Ge<sub>3</sub>Si<sub>2</sub>C (space group P3m1), Si<sub>Ge</sub>[0] (next to 1 C), 54-atom supercell, referenced to the pure elements by BEEF-vdW (remark: doubtful: it includes the strain energy of another functional's geometry) → formation energy -0.54 eV
Ca5Mg (space group P4/mmm), (110) surface, 5.6 Å film by rMS-RPBEl → calculated E<sub>gap</sub> 0.00 eV
PdPtGe(10-10) surface (space group P6<sub>3</sub>mc), t<sub>film</sub> = 14.2 Å by GGA-PBEsol → work function φ 4.79 eV
V<sub>3</sub>Mo(110) surface (space group Cmcm), t<sub>film</sub> = 9.8 Å by r²SCAN → density of states within about 0.2 eV of the Fermi energy 1.313 states/eV per atom
MgAuZn<sub>2</sub>(100) surface (space group I-4m2), t<sub>film</sub> = 6.1 Å by HSE (remark: doubtful: it includes the strain energy of another functional's geometry) → surface energy 0.94 J/m2
Mg<sub>2</sub>PdAu<sub>3</sub>Zn<sub>10</sub> (space group Cm) by GGA-PBEsol → density of states within about 0.4 eV of the Fermi energy 0.285 states/eV per atom
SrCu<sub>3</sub>O<sub>4</sub> (space group Cmmm), Cu<sub>i</sub>[0], 32-atom supercell, referenced to the pure elements by BEEF-vdW (remark: doubtful: it includes the strain energy of another functional's geometry) → formation energy 1.42 eV
Bi2 Mg1 Sn1 (space group I$\bar{4}$2d, tetragonal), (110) facet, thickness t = 11.9 Å by HSE → calculated minimum direct energy gap 0.755 eV
Sn<sub>4</sub>OF<sub>6</sub> (space group P2<sub>1</sub>2<sub>1</sub>2<sub>1</sub>) by r²SCAN → calculated minimum direct energy gap 3.833 eV
Ca<sub>2</sub>Pd<sub>3</sub>Sb<sub>2</sub> (space group C2/m), Sb<sub>Ca</sub>[0], 28-atom supercell, referenced to the pure elements by GGA-PBEsol → formation energy 1.56 eV
Zr3GeO8 (space group I-42m), La substituting for Zr (4-fold site), 1 in 6 by revTPSS → net magnetic moment of the simulation cell (spin only) 1 Bohr magnetons, largest atomic spin magnetic moment 0.109 Bohr magnetons
MoFe2Co2 (space group P-1) by r²SCAN → mean atomic volume 12.3 Å^3/atom